Simulation summary

Calculations on tetragonal BaRhRuSn2 (space group No. 129) with SCAN yield a volume of 23.1 Å³/atom.
With HSE06, we obtain for hexagonal W3GaC2 (space group No. 194) a volume of 12.3 Å³/atom.